* Ca4Ag2ZnGa (R-3m), Au substituting for Ag, 1 in 8: MACE-MPA-0 (machine-learned potential) substitution energy -0.9 eV
* Pd$_5$Se (No. 12), (100)-oriented surface, 3.8 Å thick: HSE (remark: doubtful: it includes the strain energy of another functional's geometry) surface formation energy 1.4 J m⁻²
* InMg$_7$ (No. 12), zinc-for-indium substitution (Zn$_{In}$), 1-in-4 replacement: r2SCAN+SOC N(E) within ~0.4 eV of E$_F$ 0.382 states/eV per atom
* BiSc$_5$Te$_4$ (No. 71): GGA-PBEsol average volume per atom 25 Å³ per atom
* AlGa$_5$N$_6$ (No. 21), neutral gallium-site vacancy (V$_{Ga}$) (site 2 of 3), simulation box of 24 atoms: HSE calculated largest energy gap near the Fermi level 1.123 eV, calculated electronic gap between occupied and empty levels 0.000 eV, highest spin moment of any atom 0.560 Bohr magnetons
* Al$_3$CuPt$_2$ (No. 115), palladium-for-platinum substitution (Pd$_{Pt}$), 1-in-8 replacement: vdW-DF2 N(E) within ~0.4 eV of E$_F$ 0.418 states/eV per atom
* PdNiP (P4/nmm), (100) surface, 3.6 Å film: HSE WF 4.9 eV
* hexagonal molybdenum disilicide, vanadium-for-silicon substitution, 1-in-18 replacement: GGA-PBEsol net spin magnetization integrated over the cell 0.992 Bohr magnetons, highest spin moment of any atom 0.769 Bohr magnetons